Computed values

At the r2SCAN+rVV10 level, wurtzite-phase Al0.75Sc0.25N in which 2.08% of the anions are replaced by carbon and 2.08% by oxygen (stress-free, one Al36Sc12CN46O SQS, homogeneous ferroelectric reversal along the path through the layered-hexagonal nonpolar reference) shows an average anion displacement relative to the cations of 1.055 Å and an effective charge of an anion over its travel of -3.00 e.

According to r2SCAN+rVV10, polar orthorhombic (Pca21) Hf0.5Zr0.5O2 with Y on 12.5% of the cation sites and F on 6.25% of the anion sites (stress-free cell, one SQS of composition Hf14Zr14Y4O60F4, uniform +P to -P reversal, polar ↔ spacer layers) has an average anion displacement relative to the cations of 0.540 Å and an effective charge of an anion over its travel of -1.89 e.

At the r2SCAN+rVV10 level, Hf0.5Zr0.5O2 in the polar orthorhombic phase (space group Pca2_1, No. 29) with uncompensated V_O on 3.12% of O sites (biaxially strained (0%) (111) film, single Hf16Zr16O62 SQS, coherent polarization reversal by exchange of the polar and nonpolar spacer layers) shows an average anion displacement relative to the cations of 0.583 Å and an effective charge of an anion over its travel of -2.02 e.

At the r2SCAN+rVV10 level, Hf0.5Zr0.5O2:Lu (Pca2₁, 6.25% cation-site substitution, 1.56% of O sites vacant for charge balance) (biaxially strained (-2%) (001) film, single Hf15Zr15Lu2O63 SQS, coherent polarization reversal by exchange of the polar and nonpolar spacer layers) shows an average anion displacement relative to the cations of 0.563 Å and an effective charge of an anion over its travel of -2.04 e.

According to r2SCAN+rVV10, polar orthorhombic (Pca21) Hf0.5Zr0.5O2 with La on 3.12% of the cation sites and F on 1.56% of the anion sites (stress-free cell, one SQS of composition Zr16Hf15LaO63F, uniform +P to -P reversal, polar ↔ spacer layers) has an average anion displacement relative to the cations of 0.564 Å and an effective charge of an anion over its travel of -1.94 e.

At the r2SCAN+rVV10 level, N-doped Pca2₁ ZrO2 with N substituting on 3.12% of the anion sublattice and compensating O vacancies on 1.56% of O sites ((111) orientation, 0% equibiaxial strain, Zr32O61N2 simulation cell, homogeneous P reversal via polar/spacer layer role exchange) shows an average anion displacement relative to the cations of 0.548 Å and an effective charge of an anion over its travel of -2.00 e.

At the r2SCAN+rVV10 level, ZrO2:La (Pca2₁, 6.25% cation-site substitution, 1.56% of O sites vacant for charge balance) (biaxially strained (0%) (111) film, single Zr30La2O63 SQS, coherent polarization reversal by exchange of the polar and nonpolar spacer layers) shows an average anion displacement relative to the cations of 0.507 Å and an effective charge of an anion over its travel of -1.97 e.